DFT results

tungsten trioxide (WO₃) (space group P2₁/c) by r²SCAN -> vibrational free energy (50 K) 75 meV/atom, vibrational free energy (100 K) 74 meV/atom, vibrational free energy (200 K) 65 meV/atom, vibrational free energy (298 K) 49 meV/atom, vibrational free energy (600 K) -34 meV/atom, vibrational free energy (1000 K) -198 meV/atom
SrMg₂FeH₈ (space group P3̄m1) by r²SCAN -> vibrational free energy (50 K) 148 meV/atom, vibrational free energy (100 K) 147 meV/atom, vibrational free energy (200 K) 142 meV/atom, vibrational free energy (298 K) 132 meV/atom, vibrational free energy (600 K) 81 meV/atom, vibrational free energy (1000 K) -31 meV/atom
tin(II) bromide (SnBr₂) (space group P6₃/m) by r2SCAN+rVV10 -> vibrational free energy (50 K) 14 meV/atom, vibrational free energy (100 K) 5 meV/atom, vibrational free energy (200 K) -30 meV/atom, vibrational free energy (298 K) -76 meV/atom, vibrational free energy (600 K) -263 meV/atom, vibrational free energy (1000 K) -570 meV/atom
AgZn₃(CO₃)₄ (space group C2) by r²SCAN -> vibrational free energy (50 K) 100 meV/atom, vibrational free energy (100 K) 98 meV/atom, vibrational free energy (200 K) 89 meV/atom, vibrational free energy (298 K) 74 meV/atom, vibrational free energy (600 K) -4 meV/atom, vibrational free energy (1000 K) -156 meV/atom
niobium pentoxide (Nb₂O₅) (space group P2₁2₁2₁) by r²SCAN -> vibrational free energy (50 K) 71 meV/atom, vibrational free energy (100 K) 69 meV/atom, vibrational free energy (200 K) 60 meV/atom, vibrational free energy (298 K) 44 meV/atom, vibrational free energy (600 K) -41 meV/atom, vibrational free energy (1000 K) -209 meV/atom
NiCu₂Zn (space group P4/mmm) by r²SCAN -> vibrational free energy (50 K) 33 meV/atom, vibrational free energy (100 K) 30 meV/atom, vibrational free energy (200 K) 14 meV/atom, vibrational free energy (298 K) -13 meV/atom, vibrational free energy (600 K) -139 meV/atom, vibrational free energy (1000 K) -364 meV/atom
Ba5Nb3O3F20 (space group P63/m) by r²SCAN -> vibrational free energy (50 K) 49 meV/atom, vibrational free energy (100 K) 45 meV/atom, vibrational free energy (200 K) 31 meV/atom, vibrational free energy (298 K) 7 meV/atom, vibrational free energy (600 K) -106 meV/atom, vibrational free energy (1000 K) -313 meV/atom
Ge₃Si₂O(PO₄)₆ (space group P3̄1c) by r²SCAN -> vibrational free energy (50 K) 102 meV/atom, vibrational free energy (100 K) 101 meV/atom, vibrational free energy (200 K) 95 meV/atom, vibrational free energy (298 K) 84 meV/atom, vibrational free energy (600 K) 20 meV/atom, vibrational free energy (1000 K) -116 meV/atom
ZnMnAl₄Se₈ (space group P4̄) by r2SCAN+rVV10 -> vibrational free energy (50 K) 36 meV/atom, vibrational free energy (100 K) 32 meV/atom, vibrational free energy (200 K) 14 meV/atom, vibrational free energy (298 K) -15 meV/atom, vibrational free energy (600 K) -145 meV/atom, vibrational free energy (1000 K) -375 meV/atom
InSnVF₆ (space group P1) by r2SCAN+U+rVV10 -> vibrational free energy (50 K) 42 meV/atom, vibrational free energy (100 K) 37 meV/atom, vibrational free energy (200 K) 19 meV/atom, vibrational free energy (298 K) -8 meV/atom, vibrational free energy (600 K) -134 meV/atom, vibrational free energy (1000 K) -358 meV/atom
ZnFe(CO₃)₂ (space group P1̄) by r2SCAN+U -> vibrational free energy (50 K) 104 meV/atom, vibrational free energy (100 K) 103 meV/atom, vibrational free energy (200 K) 96 meV/atom, vibrational free energy (298 K) 82 meV/atom, vibrational free energy (600 K) 11 meV/atom, vibrational free energy (1000 K) -132 meV/atom
Ba₂Fe₃O₈ (space group P1̄) by r2SCAN+U -> vibrational free energy (50 K) 61 meV/atom, vibrational free energy (100 K) 59 meV/atom, vibrational free energy (200 K) 48 meV/atom, vibrational free energy (298 K) 29 meV/atom, vibrational free energy (600 K) -65 meV/atom, vibrational free energy (1000 K) -246 meV/atom
Mg₃WN₄ (space group Pmn2₁) by r²SCAN -> vibrational free energy (50 K) 79 meV/atom, vibrational free energy (100 K) 78 meV/atom, vibrational free energy (200 K) 71 meV/atom, vibrational free energy (298 K) 59 meV/atom, vibrational free energy (600 K) -14 meV/atom, vibrational free energy (1000 K) -165 meV/atom
half-Heusler GdNiSb by r²SCAN -> vibrational free energy (50 K) 24 meV/atom, vibrational free energy (100 K) 20 meV/atom, vibrational free energy (200 K) -3 meV/atom, vibrational free energy (298 K) -36 meV/atom, vibrational free energy (600 K) -184 meV/atom, vibrational free energy (1000 K) -439 meV/atom
half-Heusler GdNiBi by r²SCAN -> vibrational free energy (50 K) 21 meV/atom, vibrational free energy (100 K) 15 meV/atom, vibrational free energy (200 K) -10 meV/atom, vibrational free energy (298 K) -47 meV/atom, vibrational free energy (600 K) -204 meV/atom, vibrational free energy (1000 K) -473 meV/atom
WMoTeSeS₂ (space group P3m1) by r2SCAN+rVV10 -> vibrational free energy (50 K) 42 meV/atom, vibrational free energy (100 K) 39 meV/atom, vibrational free energy (200 K) 25 meV/atom, vibrational free energy (298 K) 1 meV/atom, vibrational free energy (600 K) -113 meV/atom, vibrational free energy (1000 K) -323 meV/atom
CaZnOS (space group Pnma) by r²SCAN -> vibrational free energy (50 K) 47 meV/atom, vibrational free energy (100 K) 45 meV/atom, vibrational free energy (200 K) 32 meV/atom, vibrational free energy (298 K) 10 meV/atom, vibrational free energy (600 K) -97 meV/atom, vibrational free energy (1000 K) -298 meV/atom
In₂GeSe (space group I4̄2d) by r2SCAN+rVV10 -> vibrational free energy (50 K) 23 meV/atom, vibrational free energy (100 K) 17 meV/atom, vibrational free energy (200 K) -9 meV/atom, vibrational free energy (298 K) -46 meV/atom, vibrational free energy (600 K) -204 meV/atom, vibrational free energy (1000 K) -473 meV/atom
LiAgMnI₄ (space group I4̄) by r2SCAN+U+rVV10 -> vibrational free energy (50 K) 18 meV/atom, vibrational free energy (100 K) 9 meV/atom, vibrational free energy (200 K) -25 meV/atom, vibrational free energy (298 K) -70 meV/atom, vibrational free energy (600 K) -252 meV/atom, vibrational free energy (1000 K) -553 meV/atom
Ga8As7N (space group F-43m) by r²SCAN -> vibrational free energy (50 K) 36 meV/atom, vibrational free energy (100 K) 33 meV/atom, vibrational free energy (200 K) 15 meV/atom, vibrational free energy (298 K) -12 meV/atom, vibrational free energy (600 K) -138 meV/atom, vibrational free energy (1000 K) -364 meV/atom
Na₂SrV₄O₁₂ (space group P4/nbm) by r²SCAN -> vibrational free energy (50 K) 71 meV/atom, vibrational free energy (100 K) 69 meV/atom, vibrational free energy (200 K) 58 meV/atom, vibrational free energy (298 K) 39 meV/atom, vibrational free energy (600 K) -53 meV/atom, vibrational free energy (1000 K) -229 meV/atom
CdZnTeSe (space group R3m) by r2SCAN+rVV10 -> vibrational free energy (50 K) 22 meV/atom, vibrational free energy (100 K) 15 meV/atom, vibrational free energy (200 K) -11 meV/atom, vibrational free energy (298 K) -49 meV/atom, vibrational free energy (600 K) -210 meV/atom, vibrational free energy (1000 K) -482 meV/atom
Ta₃Sb(PO₄)₆ (space group R3) by r²SCAN -> vibrational free energy (50 K) 91 meV/atom, vibrational free energy (100 K) 90 meV/atom, vibrational free energy (200 K) 81 meV/atom, vibrational free energy (298 K) 66 meV/atom, vibrational free energy (600 K) -11 meV/atom, vibrational free energy (1000 K) -164 meV/atom
Sr₇Bi₃O₂ (space group I4/mmm) by r2SCAN+rVV10 -> vibrational free energy (50 K) 22 meV/atom, vibrational free energy (100 K) 16 meV/atom, vibrational free energy (200 K) -12 meV/atom, vibrational free energy (298 K) -50 meV/atom, vibrational free energy (600 K) -212 meV/atom, vibrational free energy (1000 K) -486 meV/atom